DFT results

Formula & System & Functional & Remark & Result \\
\hline
gas-phase reaction YCl2(NHtBu) → YCl2 + NHtBu & - & CCSD(T)//PBE0-D3(BJ) & not checked against measurements & BDE_298 403.7 kJ mol⁻¹ \\
gas-phase reaction Mg(OtBu)2 → Mg(OtBu) + OtBu & - & CCSD(T)//PBE0-D3(BJ) & not checked against measurements & BDE_298 409.6 kJ mol⁻¹ \\
rutile-structured TiO$_2$ with 2 gallium substituted for titanium and 1 missing oxygen atom per 8 formula units & (110) film, biaxial strain η = -2%, minimum-energy configuration among those sampled, Cm space group, ideal rutile coordinates with a ≤ b, single domain, strain-clamped, at 0 K & r2SCAN+rVV10 with PBEsol's Born charges and ε∞ & this method missed its lab check; for one orientation of the dopants; undoped rutile TiO2 comes out much too soft & minimum principal static relative permittivity 34.2; second-largest principal static dielectric constant 38.3; largest eigenvalue of the static dielectric tensor 123 \\
amorphous SiCN:H dielectric whose H atomic fraction is 39% (represented by Si$_{36}$N$_{22}$C$_{28}$H$_{54}$) & one Kr atom, bottleneck of one cell, d(center–nearest atom) = 1.09 Å in the unperturbed host, guest–host d$_{min}$ = 2.51 Å for Kr···H & r2SCAN+rVV10 & the glass is a bond-switching model & jump distance 4.8 Å; largest net atomic displacement in the glass network on barrier crossing 1.9 Å; single-jump E$_a$ from the less stable side (coarser settings) 0.84 eV; single-jump E$_a$ from the more stable side (coarser settings) 1.06 eV \\
Ru vacancy in a stack of amorphous Al2O3 between Ru(0001) electrodes & at interface 1 in the electrode's terminating plane, bound to 1 O + 9 Ru, defect density 10.5×10¹³ per cm² & LAK & one site in one model; includes a wider rearrangement of the stack; only its sign was checked against measurements & electron Schottky barrier shift (positive if the effective work function rises) -0.08 eV \\
3C-SiC crystal (F-43m) with 1.5×10²¹ phosphorus atoms per cubic centimeter incorporated on 3.12% of its carbon sites & periodic charge-neutral doping, pristine r2SCAN lattice constants, SOC not included & HSE06 on r2SCAN geometries & not checked against measurements & doping-induced energy shift of the bottom level of the split CB edge manifold -0.381 eV; unfolded spectral weight of the lowest component of the split conduction band minimum 33 %; doping-induced shift of the second-lowest level of the split conduction band edge -0.033 eV; spectral weight (split conduction band edge, 2nd-lowest level) 66 % \\
layered hexagonal (held flat) AlN with Sc on 45.8% of the cation sites & stress-free, one quasi-random Al26Sc22N48 cell & GGA-PBEsol & not checked against measurements & E − E$_{wz}$ -4.6 meV per formula unit \\
wurtzite GaN with Sr on 25% of the cation sites and Sn on 25% of the cation sites & stress-free, one quasi-random Ga24Sr12Sn12N48 cell, lowest unconstrained path found for polarization reversal in 48 formula units & r2SCAN+rVV10 & - & volume per cation at the transition state 29.08 Å³; c/a ratio at the saddle point 1.579 \\
a-HfF$_4$ & ligand transfer F* + BCl3 → Cl* + BFCl2, which hands Cl to a top Hf atom (originally bonded to 6 F), periodic surface cell, 1.39 nm² in area & HSE06-D3(BJ)//r2SCAN+rVV10 & not checked against measurements; one site of one small amorphous model & E$_{ads}$ before reaction (negative = bound) -0.61 eV; E$_{rxn}$, isolated reactants to isolated products -0.44 eV; energy of the adsorbed product state with respect to the separated reactants -0.65 eV; desorption energy of the volatile product 0.21 eV \\
isolated K⁰–La⁰ atom pair & lowest-energy electronic solution found, vs. two non-interacting atoms & scalar-relativistic LDA & not checked against measurements & interatomic potential energy U(r) at r = 2 Å 4.501 eV; interatomic potential energy U(r) at r = 2.2 Å 1.819 eV; interatomic potential energy U(r) at r = 2.4 Å 0.533 eV; interatomic potential energy U(r) at r = 2.6 Å -0.075 eV; interatomic potential energy U(r) at r = 2.8 Å -0.392 eV; interatomic potential energy U(r) at r = 3 Å -0.578 eV \\
4H-SiC & Ge substituting for Si, minimum-energy configuration at every charge state & HSE & not checked against measurements & relaxation volume in charge state 0 3.0 Å³; rate of change of formation energy with (001) in-plane biaxial tensile strain at charge 0 -78 meV/%; slope of defect formation energy vs. axial tensile strain, uniaxial stress in the [100] direction, q = 0 -31 meV/% \\
AlN(0001) fully covered by NH$_2$ and NH$_3$ in a 3:1 ratio, one per top Al site & reaction N-H* + Hf(NMe2)4 → N-Hf(NMe2)3* + HNMe2 (Hf(NMe2)4 = tetrakis(dimethylamido)hafnium), 1.00 nm² of surface per supercell & r2SCAN+rVV10 & crowded by its periodic images; the polar slab has an unscreened field & H–N separation at the saddle point for the bond that forms 1.22 Å; Hf–N separation at the saddle point for the bond that forms 2.54 Å; N–H separation at the saddle point for the bond that breaks 1.39 Å; Hf–N separation at the saddle point for the bond that breaks 2.23 Å; lower bound on the imaginary frequency of the transition state 575 cm-1; ΔE$_{ZPE}$ of the transition state with respect to the isolated reactants 0.01 eV \\
gaseous FeCl2(CO) & name: carbonyldichloroiron & ωB97X-D3(BJ) & - & Hirshfeld atomic charge of Fe 0.38 e; net charge on each Cl atom from Hirshfeld population analysis -0.28 e; Hirshfeld partial charge on the carbonyl (CO) ligand 0.17 e; net Hirshfeld spin population at the Fe site 3.62; Hirshfeld spin population per Cl atom 0.17; spin population (Hirshfeld) of coordinated CO 0.04 \\
the aqueous cleavage of the Si-O bond of Si(OSiH3)(OH)2-OSiH3 (a cluster model of SiO2) by acetic acid & 3 further explicit waters, etchant at 1 mol/L, associative path & r2SCAN-D4/SMD//B3LYP-D4 & this method missed its lab check & ΔG(separated reactants → reactant complex) at 25 °C 12.6 kJ mol⁻¹; Gibbs free energy of the first transition state (Si-O bond formation) relative to the separated reactants at 25 °C 66.0 kJ mol⁻¹; relative Gibbs energy of intermediate 1 (adduct, 25 °C, separated reactants = 0) 62.6 kJ mol⁻¹; Gibbs free energy of the second intermediate (adduct) relative to the separated reactants at 25 °C 69.0 kJ mol⁻¹; G(TS3, Si-O breaking) − ΣG(isolated reactants) at 25 °C 76.5 kJ mol⁻¹; G(product complex) − G(separated reactants) at 25 °C 44.5 kJ mol⁻¹ \\
polar orthorhombic (Pca21) Hf0.5Zr0.5O2 with Ga on 3.12% of the cation sites, Sc on 3.12% of the cation sites and compensating vacancies on 1.56% of the O sites & stress-free, one quasi-random Hf15Zr15GaScO63 cell, uniform polarization reversal with oxygen crossing the cation planes, through Pbcm & r2SCAN+rVV10 & - & average anion displacement during polarization switching, measured against the cations 0.716 Å; average dynamical charge per anion along the switching path -2.02 e \\
amorphous In-Ga mixed oxide with a molar In-to-Ga ratio of 1:1 & Ga atom (bonded to 4 O; 2.94 Å from the defect) at interstitial H (charge -1; as H on metal; nearest metals In at 1.8 Å, Ga at 2.7 Å, In at 2.8 Å, Ga at 2.9 Å and Ga at 3.1 Å) & LAK on r2SCAN geometries & such values missed their lab check; a learned potential made the glass; usually not the lowest form at this charge & ⁷¹Ga NMR quadrupolar coupling parameter C_Q 25.1 MHz \\
pristine Cu(111) & reaction [C4H9S]* + CoCp2 → C5H5* + [C4H9S]Co(C5H5) (CoCp2 = bis(cyclopentadienyl)cobalt) at a full inhibitor layer of butanethiol (bound by BuSH → C4H9S* + ½ H2; 6.1 per nm²), cell footprint 1.48 nm², gas pressure set to 10 Pa & transition-state theory on r2SCAN+rVV10 & not checked against measurements; an inhibitor lifts off the surface, over an unknown barrier; from a constrained structure, not a true saddle; with estimated vibrations & log10 of the attempt frequency for reaction from the adsorbed state in s⁻¹ at 250 °C 11.2; log10(k/s⁻¹) from the adsorbed state at 250 °C -33.8 \\
amorphous Ga-Zn mixed oxide with a molar Ga-to-Zn ratio of 1:1 & Zn atom (neighbours O at 1.94, 1.97, 1.97 and 2.04 Å; nearest metal Zn at 2.97 Å; 2.79 Å from the defect) at interstitial H (charge 0; as H on metal; nearest metals Zn at 1.8 Å, Zn at 1.9 Å, Zn at 2.2 Å, Zn at 2.6 Å and Zn at 2.8 Å) & r²SCAN & a learned potential made the glass; the structure isn't a minimum in HSE06; the isotropic part lacks core polarization; this form is never the stable one in HSE06 & isotropic HFCC of ⁶⁷Zn -6.4 MHz; principal ⁶⁷Zn HFCC (smallest in magnitude) -5.6 MHz; ⁶⁷Zn hyperfine principal value (intermediate in magnitude) -6.4 MHz; largest-magnitude principal value of the ⁶⁷Zn hyperfine tensor -7.0 MHz \\
gas-phase ion-pair formation e⁻ + ZnEt(OEt) → ZnEt⁺ + OEt⁻ + e⁻ & - & B2GP-PLYP-D3(BJ)//ωB97X-D3(BJ) & not checked against measurements & minimum energy thermochemically required for the reaction at 0 K 9.01 eV \\
gaseous TiCpH3⁺ & doublet, rearranged, cation of: (cyclopentadienyl)trihydridotitanium & ωB97X-D3(BJ) & - & distance between the closest pair of titanium and carbon atoms 2.261 Å; distance between the closest pair of titanium and hydrogen atoms 1.684 Å \\
COH(ads) → CO(ads) + H(ads) on the Rh(211) surface & - & harmonic transition-state theory on r2SCAN+rVV10//rev-vdW-DF2 & the same calculation in rev-vdW-DF2 missed its lab check on barriers; the slab's lower magnetic state isn't used & decadic logarithm of the forward rate coefficient in s⁻¹ at 200 °C 10.3; decadic logarithm of the forward rate coefficient in s⁻¹ at 300 °C 10.7; decadic logarithm of the forward rate coefficient in s⁻¹ at 400 °C 11.0; 300 °C reverse rate constant per site at unit coverages, log10(k/s⁻¹) 1.2 \\
gaseous Si(iPr)4 & name: tetraisopropylsilane & ωB97X-D3(BJ) & - & centre-to-ligand Si–C distance 1.898 Å; θ$_{min}$(C–Si–C) 107 degrees; maximum C-Si-C angle 114 degrees \\
wurtzite-type AlN with scandium substituted on 33.3% of the cation sites & film orientation (0001), biaxial strain +3%, one Al$_{32}$Sc$_{16}$N$_{48}$ SQS, switching path: uniform, via layered hexagonal & HSE06 on r2SCAN+rVV10 geometries & - & computed bandgap energy (at the transition state) 2.6 eV \\
Ta-site Sn in amorphous Ru$_{50}$Ta$_{50}$ & mean value over the sites sampled & PBEsol on r2SCAN geometries & not checked against measurements; a learned potential made the glass; only 2 sites gave a value & substitution energy with bulk Sn and bulk Ta as reference states 0.49 eV \\
amorphous Ga-Zn mixed oxide with a molar Ga-to-Zn ratio of 2:1 & Ga atom (with a share of the trapped electrons; neighbours O at 1.85, 1.88 and 1.93 Å; nearest metal Ga at 2.64 Å; 1.61 Å from the defect) at an O vacancy (charge 0; the missing O was bonded to 3 Ga; nearest metals Ga at 1.4 Å, Ga at 1.6 Å, Ga at 2.3 Å, Zn at 3.2 Å and Ga at 3.3 Å) & r²SCAN & not checked against measurements; a learned potential made the glass; with the core hole its sign may differ & initial-state Ga 1s core-level binding energy shift relative to the Ga average in the defect-free film -0.06 eV; defect-induced initial-state shift in the Ga 1s binding energy of the same atom 0.14 eV \\
CO$_2$(ads) → CO(ads) + O(ads) on the Pt(111) surface & - & RPBE//rev-vdW-DF2 & not checked against measurements & Δ$_r$E for separately adsorbed species 0.72 eV \\
the reaction AlH3(N(CH3)3)* → AlH3* + N(CH3)3* on Al-terminated γ-TiAl(110) & - & harmonic transition-state theory on optB88-vdW//rev-vdW-DF2 & the same calculation in rev-vdW-DF2 missed its lab check on barriers & decadic logarithm of the forward rate coefficient in s⁻¹ at 200 °C 3.2; decadic logarithm of the forward rate coefficient in s⁻¹ at 300 °C 4.9; decadic logarithm of the forward rate coefficient in s⁻¹ at 400 °C 6.1; 300 °C reverse rate constant per site at unit coverages, log10(k/s⁻¹) 5.9; base-10 logarithm of the reactive sticking coefficient at 300 °C 0.0 \\
Ti–N bond cleavage in Ti(OH)$_3$-NHTi(OH)$_3$ (a cluster model of an oxidized titanium nitride surface) by HBr in aqueous solution & 3 additional explicit water molecules, 1 M preassociated etchant, incoming ligand binds to the metal first & PBE0-D3(BJ)/SMD//B3LYP-D4 & this method missed its lab check; the vibrations don't confirm a saddle; includes the metal's uptake of water; the metal may hold too few waters; forms with a further bridge, which can be much lower, were left out & Gibbs free energy of the first transition state (Ti-Br bond formation) relative to the separated reactants at 25 °C -29.4 kJ mol⁻¹ \\
SiOCH, modeled as methylated amorphous SiO$_2$ with 2.8 Si-CH$_3$ and 1.4 OH per nm² & reaction O-H* + SiH2I2 → O-SiH2I* + HI at a full inhibitor layer of (dimethylamino)trimethylsilane (bound by SiMe3(NMe2) + H* → SiC3H9* + C2H7N; 0.7 per nm²), cell footprint 1.45 nm², gas pressure set to 10 Pa & transition-state theory on ωB97M-V//r2SCAN+rVV10 & not checked against measurements; one patch of a glass that a learned potential made; the slab may have a lower form; with estimated vibrations & activation energy of the reaction from the adsorbed state, from the local Arrhenius slope at 400 °C 1.40 eV; log10(k/s⁻¹) from the adsorbed state at 400 °C 1.6; lg(k$_{rev}$/s⁻¹), T = 400 °C 2.9; log10(k$_{des}$/s⁻¹) of the gaseous product at 400 °C 12.9; base-10 logarithm of the reactive sticking coefficient, 400 °C -11.6 \\
interstitial oxygen in amorphous indium zinc oxide (In:Zn = 2:1) & - & HSE & a learned potential made the glass; not checked against measurements, and a related check on crystals missed & standard deviation of the (0/-2) charge transition level over sites 0.16 eV; standard deviation of ε(0/-2) − E$_{VBM}$ across sites 0.16 eV \\
polar Pca2₁ HfO$_2$ containing Mg on 6.25% of cation sites together with compensating O-site vacancies on 3.12% of O sites & (111) thin film under +2% epitaxial strain, equal biaxial, one Hf$_{30}$Mg$_2$O$_{62}$ SQS supercell, single-domain, Cartesian 1 along the longest lattice vector of the polar cell, 3 along +P with fluorite as the zero of polarization & r2SCAN+rVV10 & not checked against measurements & effective piezoelectric coefficient d$_{33}$,f of a clamped film along the film normal 4.41 pm/V \\
wurtzite Al0.75Sc0.25N with Y on 8.33% of the cation sites & (0001) film at -2% biaxial strain, one quasi-random Al32Sc12Y4N48 cell & r2SCAN+rVV10 & - & average effective coordination number of N 3.7; mean interatomic distance from N to its bonded neighbors 1.936 Å \\